Calculated properties

[PBEsol] rhombohedral Ti2Se3 (R-3c), -0.5% equibiaxial strain in (0001): density of states within about 0.2 eV of the Fermi level = 0.818 states/eV per atom, energy relative to the unstrained cell = 0.413 meV/atom, mean in-plane stress, positive in tension = -0.615 GPa
[r2SCAN] orthorhombic Ga2Co3Ge (Cmmm), +2.4% shear, axes [100] and [001]: density of states within about 0.2 eV of the Fermi level = 0.346 states/eV per atom, spin polarisation near the Fermi level = 25.09 %, largest spin moment on one atom = 0.756 μB, energy relative to the unstrained cell = 2.027 meV/atom, shear stress = 2.292 GPa
[HISS] tetragonal Ni2InSi2 (I4/mmm): density of states within about 0.2 eV of the Fermi level = 0.317 states/eV per atom
[r2SCAN] tetragonal Au2Ta (I4/mmm): density of states within about 0.2 eV of the Fermi level = 0.604 states/eV per atom, mean Fermi velocity = 4.231 10⁵ m/s